{"compound": "AlSiSe3", "space_group": "P-31m", "method": "G₀W₀@r2SCAN (with r2SCAN's spin-orbit coupling added)", "smallest direct bandgap in single-shot GW (G₀W₀) with spin–orbit effects [eV]": 3.30, "theoretical G0W0+SOC direct–fundamental gap difference [eV]": 0.38}
{"compound": "Ca2InTaO6", "space_group": "P21/c", "system": "(111) surface", "method": "r2SCAN meta-GGA", "surface energy γ [J m-2]": 1.39}
{"compound": "Ga2BiP", "space_group": "I-42d", "system": "interstitial Na", "method": "a hydrogen-like model (on r2SCAN+rVV10's band mass)", "remark": "a hydrogen-like estimate", "donor energy level below the bottom of the conduction band [eV]": 0.00, "depth of the deepest CTL from the closest band edge [eV]": 0.00}
{"compound": "I3Br", "space_group": "P-1", "system": "(10-3) surface", "method": "r2SCAN+rVV10", "surface energy γ [J m-2]": 0.13}